crystal & symmetry & theory & result \\
\hline
bismuth antimonide (BiSb) & #166 & r2SCAN+rVV10 & unscreened intraband plasma energy 1.90 eV; lowest plasmon energy ħω_pl 14.82 eV; plasmonic quality factor −ε$_1$/ε$_2$ at 633 nm 0.15; solar absorptance at zero transmittance 28 %; luminous transmittance T$_{lum}$ for a 10 nm thin film 8 %; hyperbolic spectral bandwidth Δ(ħω) 0.00 eV \\
Sr$_4$CuFe$_3$O$_{12}$ & #229 & r2SCAN+U & unscreened intraband plasma energy 3.16 eV; solar absorptance at zero transmittance 60 %; luminous transmittance T$_{lum}$ for a 10 nm thin film 63 %; average interband ε₂ between 800 and 2500 nm 7.7 \\
Gd2CBr & P63/mmc & r2SCAN & unscreened intraband plasma energy 2.30 eV; minimum principal-axis bare plasma energy ħω_p,min 1.20 eV; lowest plasmon energy ħω_pl 15.81 eV; solar absorptance at zero transmittance 67 %; luminous transmittance T$_{lum}$ for a 10 nm thin film 65 %; hyperbolic spectral bandwidth Δ(ħω) 0.00 eV \\
MgRh4Zn3 & R-3m & r2SCAN & unscreened intraband plasma energy 6.37 eV; minimum principal-axis bare plasma energy ħω_p,min 6.22 eV; lowest plasmon energy ħω_pl 15.97 eV; plasmonic quality factor −ε$_1$/ε$_2$ at 633 nm 0.25; solar absorptance at zero transmittance 34 %; luminous transmittance T$_{lum}$ for a 10 nm thin film 35 % \\
BaRhGa6 & P4/mmm & r2SCAN & unscreened intraband plasma energy 4.91 eV; minimum principal-axis bare plasma energy ħω_p,min 3.45 eV; lowest plasmon energy ħω_pl 12.71 eV; plasmonic quality factor −ε$_1$/ε$_2$ at 633 nm 0.49; solar absorptance at zero transmittance 36 %; luminous transmittance T$_{lum}$ for a 10 nm thin film 29 % \\
Mg$_6$ZnCrO$_8$ & #123 & r2SCAN+U & unscreened intraband plasma energy 1.85 eV; minimum principal-axis bare plasma energy ħω_p,min 0.72 eV; lowest plasmon energy ħω_pl 1.45 eV; optical transparency window width ΔE above the plasmon 4.34 eV; solar absorptance at zero transmittance 82 %; luminous transmittance T$_{lum}$ for a 10 nm thin film 98 % \\
manganese distannide (MnSn$_2$) & #140 & r2SCAN & unscreened intraband plasma energy 3.98 eV; minimum principal-axis bare plasma energy ħω_p,min 3.06 eV; lowest plasmon energy ħω_pl 14.72 eV; plasmonic quality factor −ε$_1$/ε$_2$ at 633 nm 0.47; solar absorptance at zero transmittance 31 %; luminous transmittance T$_{lum}$ for a 10 nm thin film 15 % \\
LaIrGa & P63/mmc & r2SCAN & unscreened intraband plasma energy 4.55 eV; lowest plasmon energy ħω_pl 13.28 eV; solar absorptance at zero transmittance 41 %; luminous transmittance T$_{lum}$ for a 10 nm thin film 24 %; hyperbolic spectral bandwidth Δ(ħω) 0.00 eV; average interband ε₂ between 800 and 2500 nm 31 \\
ScMgZrPd & #99 & r2SCAN & unscreened intraband plasma energy 3.68 eV; minimum principal-axis bare plasma energy ħω_p,min 3.62 eV; lowest plasmon energy ħω_pl 13.37 eV; plasmonic quality factor −ε$_1$/ε$_2$ at 633 nm 0.44; solar absorptance at zero transmittance 37 %; luminous transmittance T$_{lum}$ for a 10 nm thin film 26 % \\
Sc$_2$ZrP$_3$ & #62 & r2SCAN & unscreened intraband plasma energy 4.09 eV; minimum principal-axis bare plasma energy ħω_p,min 3.81 eV; lowest plasmon energy ħω_pl 18.07 eV; solar absorptance at zero transmittance 56 %; luminous transmittance T$_{lum}$ for a 10 nm thin film 37 %; hyperbolic spectral bandwidth Δ(ħω) 0.00 eV \\
La2Cu4Ge3As & P4mm & r2SCAN & unscreened intraband plasma energy 3.12 eV; minimum principal-axis bare plasma energy ħω_p,min 1.93 eV; lowest plasmon energy ħω_pl 14.88 eV; solar absorptance at zero transmittance 46 %; luminous transmittance T$_{lum}$ for a 10 nm thin film 24 %; hyperbolic spectral bandwidth Δ(ħω) 0.00 eV \\
CaGaAl2 & Pnma & r2SCAN & unscreened intraband plasma energy 3.23 eV; minimum principal-axis bare plasma energy ħω_p,min 1.84 eV; lowest plasmon energy ħω_pl 13.21 eV; solar absorptance at zero transmittance 44 %; luminous transmittance T$_{lum}$ for a 10 nm thin film 17 %; hyperbolic spectral bandwidth Δ(ħω) 0.11 eV \\
Mg$_3$Ga$_8$ & #71 & r2SCAN & unscreened intraband plasma energy 5.95 eV; minimum principal-axis bare plasma energy ħω_p,min 3.60 eV; lowest plasmon energy ħω_pl 13.62 eV; plasmonic quality factor −ε$_1$/ε$_2$ at 633 nm 0.02; solar absorptance at zero transmittance 31 %; luminous transmittance T$_{lum}$ for a 10 nm thin film 11 % \\
Sc$_3$RhIn$_2$Al$_3$ & #189 & r2SCAN & unscreened intraband plasma energy 3.23 eV; minimum principal-axis bare plasma energy ħω_p,min 3.15 eV; lowest plasmon energy ħω_pl 14.05 eV; solar absorptance at zero transmittance 47 %; luminous transmittance T$_{lum}$ for a 10 nm thin film 27 %; hyperbolic spectral bandwidth Δ(ħω) 0.00 eV \\
Ti$_5$Mn$_4$In & #123 & r2SCAN & unscreened intraband plasma energy 3.30 eV; minimum principal-axis bare plasma energy ħω_p,min 2.16 eV; lowest plasmon energy ħω_pl 15.05 eV; solar absorptance at zero transmittance 44 %; luminous transmittance T$_{lum}$ for a 10 nm thin film 18 %; hyperbolic spectral bandwidth Δ(ħω) 0.00 eV \\
Dy5Si3B & P63/mcm & r2SCAN & unscreened intraband plasma energy 2.24 eV; minimum principal-axis bare plasma energy ħω_p,min 1.70 eV; lowest plasmon energy ħω_pl 14.84 eV; solar absorptance at zero transmittance 50 %; luminous transmittance T$_{lum}$ for a 10 nm thin film 31 %; hyperbolic spectral bandwidth Δ(ħω) 0.00 eV \\
Sc$_3$AuZn$_2$ & #164 & r2SCAN & unscreened intraband plasma energy 4.28 eV; minimum principal-axis bare plasma energy ħω_p,min 3.78 eV; lowest plasmon energy ħω_pl 13.42 eV; plasmonic quality factor −ε$_1$/ε$_2$ at 633 nm 0.00; solar absorptance at zero transmittance 47 %; luminous transmittance T$_{lum}$ for a 10 nm thin film 35 % \\
BaPdPtGa$_2$ & #129 & r2SCAN & unscreened intraband plasma energy 4.50 eV; minimum principal-axis bare plasma energy ħω_p,min 2.65 eV; lowest plasmon energy ħω_pl 11.75 eV; plasmonic quality factor −ε$_1$/ε$_2$ at 633 nm 0.60; solar absorptance at zero transmittance 36 %; luminous transmittance T$_{lum}$ for a 10 nm thin film 35 % \\
Y$_2$InSn & #123 & r2SCAN & unscreened intraband plasma energy 4.06 eV; minimum principal-axis bare plasma energy ħω_p,min 3.93 eV; lowest plasmon energy ħω_pl 13.02 eV; solar absorptance at zero transmittance 44 %; luminous transmittance T$_{lum}$ for a 10 nm thin film 25 %; hyperbolic spectral bandwidth Δ(ħω) 0.00 eV \\
SrCo$_2$P$_2$N & #139 & r2SCAN & unscreened intraband plasma energy 3.30 eV; minimum principal-axis bare plasma energy ħω_p,min 2.98 eV; lowest plasmon energy ħω_pl 17.64 eV; solar absorptance at zero transmittance 58 %; luminous transmittance T$_{lum}$ for a 10 nm thin film 52 %; hyperbolic spectral bandwidth Δ(ħω) 0.00 eV \\
La$_2$RhCu$_3$Ge$_4$ & #115 & r2SCAN & unscreened intraband plasma energy 4.06 eV; minimum principal-axis bare plasma energy ħω_p,min 3.34 eV; lowest plasmon energy ħω_pl 14.86 eV; plasmonic quality factor −ε$_1$/ε$_2$ at 633 nm 0.08; solar absorptance at zero transmittance 41 %; luminous transmittance T$_{lum}$ for a 10 nm thin film 27 % \\
Zn3Ga2Al3 & Cmcm & r2SCAN & unscreened intraband plasma energy 8.03 eV; minimum principal-axis bare plasma energy ħω_p,min 6.87 eV; lowest plasmon energy ħω_pl 13.94 eV; plasmonic quality factor −ε$_1$/ε$_2$ at 633 nm 0.92; solar absorptance at zero transmittance 15 %; luminous transmittance T$_{lum}$ for a 10 nm thin film 8 % \\
Sc$_4$Rh$_2$PtZn & #166 & r2SCAN & unscreened intraband plasma energy 4.66 eV; minimum principal-axis bare plasma energy ħω_p,min 4.58 eV; lowest plasmon energy ħω_pl 12.58 eV; plasmonic quality factor −ε$_1$/ε$_2$ at 633 nm 0.54; solar absorptance at zero transmittance 39 %; luminous transmittance T$_{lum}$ for a 10 nm thin film 48 % \\
Al$_{12}$Si & #204 & r2SCAN & unscreened intraband plasma energy 7.93 eV; lowest plasmon energy ħω_pl 16.05 eV; plasmonic quality factor −ε$_1$/ε$_2$ at 633 nm 2.8; solar absorptance at zero transmittance 8 %; luminous transmittance T$_{lum}$ for a 10 nm thin film 8 %; average interband ε₂ between 800 and 2500 nm 157 \\
Y$_4$MgPdZn$_2$ & #166 & r2SCAN & unscreened intraband plasma energy 3.31 eV; minimum principal-axis bare plasma energy ħω_p,min 3.12 eV; lowest plasmon energy ħω_pl 12.07 eV; solar absorptance at zero transmittance 44 %; luminous transmittance T$_{lum}$ for a 10 nm thin film 31 %; hyperbolic spectral bandwidth Δ(ħω) 0.00 eV \\
Nb$_5$W$_4$Rh & #123 & r2SCAN & unscreened intraband plasma energy 5.02 eV; minimum principal-axis bare plasma energy ħω_p,min 4.34 eV; lowest plasmon energy ħω_pl 14.28 eV; plasmonic quality factor −ε$_1$/ε$_2$ at 633 nm 0.37; solar absorptance at zero transmittance 33 %; luminous transmittance T$_{lum}$ for a 10 nm thin film 19 % \\
Co$_2$NiRh & #139 & r2SCAN & unscreened intraband plasma energy 6.28 eV; minimum principal-axis bare plasma energy ħω_p,min 6.03 eV; plasmonic quality factor −ε$_1$/ε$_2$ at 633 nm 0.43; solar absorptance at zero transmittance 29 %; luminous transmittance T$_{lum}$ for a 10 nm thin film 17 %; hyperbolic spectral bandwidth Δ(ħω) 0.00 eV \\
LaPdGe3 & I4mm & r2SCAN & unscreened intraband plasma energy 4.83 eV; minimum principal-axis bare plasma energy ħω_p,min 2.93 eV; lowest plasmon energy ħω_pl 14.83 eV; plasmonic quality factor −ε$_1$/ε$_2$ at 633 nm 0.10; solar absorptance at zero transmittance 40 %; luminous transmittance T$_{lum}$ for a 10 nm thin film 19 % \\
RhPd$_3$ & #221 & r2SCAN & unscreened intraband plasma energy 6.89 eV; lowest plasmon energy ħω_pl 8.01 eV; plasmonic quality factor −ε$_1$/ε$_2$ at 633 nm 0.86; solar absorptance at zero transmittance 24 %; luminous transmittance T$_{lum}$ for a 10 nm thin film 19 %; average interband ε₂ between 800 and 2500 nm 47 \\
Ba$_2$Au$_3$Al$_4$Ge & #115 & r2SCAN & unscreened intraband plasma energy 3.98 eV; minimum principal-axis bare plasma energy ħω_p,min 2.10 eV; lowest plasmon energy ħω_pl 11.62 eV; plasmonic quality factor −ε$_1$/ε$_2$ at 633 nm 0.28; solar absorptance at zero transmittance 37 %; luminous transmittance T$_{lum}$ for a 10 nm thin film 28 % \\
Y$_4$O & #221 & r2SCAN & unscreened intraband plasma energy 2.24 eV; lowest plasmon energy ħω_pl 11.89 eV; plasmonic quality factor −ε$_1$/ε$_2$ at 633 nm 0.05; solar absorptance at zero transmittance 46 %; luminous transmittance T$_{lum}$ for a 10 nm thin film 33 %; average interband ε₂ between 800 and 2500 nm 30 \\
WNi$_6$Ir & #69 & r2SCAN & unscreened intraband plasma energy 3.14 eV; minimum principal-axis bare plasma energy ħω_p,min 2.82 eV; plasmonic quality factor −ε$_1$/ε$_2$ at 633 nm 0.28; solar absorptance at zero transmittance 30 %; luminous transmittance T$_{lum}$ for a 10 nm thin film 13 %; hyperbolic spectral bandwidth Δ(ħω) 0.00 eV \\